Simulation summary

Task: estimate the optB88-vdW result for tetragonal Ti5Ru3 [P4/mmm] (+2.4% (100) biaxial strain).
Answer: density of states within about 0.2 eV of the Fermi level 0.753 states/eV per atom

Task: estimate the MACE-MPA-0 (machine-learned potential) result for Al2TaNbO8 [Pnc2] (at 12 GPa).
Answer: volume 9.9 Å³/atom

Task: estimate the MACE-MPA-0 (machine-learned potential) result for tetragonal LiCa2CuO4 [P4/mmm].
Answer: elastic constant C44 39.54 GPa, Poisson's ratio (Hill average) 0.264, longitudinal speed of sound in a polycrystal 7.181 km/s, transverse speed of sound in a polycrystal 4.069 km/s and elastic Debye temperature 589.3 K

Q: What does DFT-PBEsol give for rhombohedral Fe2AsI [R3m] (lattice fixed to that of Fe2AsBr)?
A: The density of states within about 0.2 eV of the Fermi level is 0.782 states/eV per atom, the mean Fermi velocity is 2.167 10⁵ m/s, the spin polarisation near the Fermi level is -30.29 % and the largest spin moment on one atom is 2.217 μB.